Q: What does optB88-vdW//rev-vdW-DF2 give for acac* + N$_{2}$H$_{4}$* → Hacac* + NH$_{2}$NH* on Ru(10$\bar{1}$5) (Hacac: acetylacetone (enol), acac: acetylacetonate) (remark: the same calculation in rev-vdW-DF2 missed its lab check)?
A: The ΔE‡ from the separately adsorbed reactants is 0.53 eV.

Task: estimate the r2SCAN+rVV10//rev-vdW-DF2 result for the surface reaction MoO$_{2}$Cl$_{2}$(ads) + AlH$_{2}$(ads) → AlH$_{2}$Cl(ads) + MoO$_{2}$Cl(ads) on Mo(110) (remark: the same calculation in rev-vdW-DF2 missed its lab check; close to its periodic image, so may depend on the cell's size; only an estimate, as no saddle converged).
Answer: ΔE‡ from the separately adsorbed reactants 0.59 eV